Calculated properties

| Formula | Symmetry | Case | Theory | Result |
|---|---|---|---|---|
| Ti₂SiTe₆ | No. 12 | +2% (001) biaxial strain | DFT (PBEsol) | electronic density of states near the Fermi level (within about 0.2 eV) 0.467 states/eV per atom |
| B2 CoAl | Pm-3m | at 6 GPa | DFT (PBEsol) | electronic density of states near the Fermi level (within about 0.2 eV) 0.384 states/eV per atom; average Fermi velocity 3.034 10⁵ m/s |
| TiAl₃ (titanium trialuminide) | No. 44 | - | DFT (PBEsol) | electronic density of states near the Fermi level (within about 0.2 eV) 0.456 states/eV per atom; average Fermi velocity 4.930 10⁵ m/s |
| Ga₂NP | No. 160 | - | r2SCAN meta-GGA | electronic density of states near the Fermi level (within about 0.2 eV) 0.060 states/eV per atom |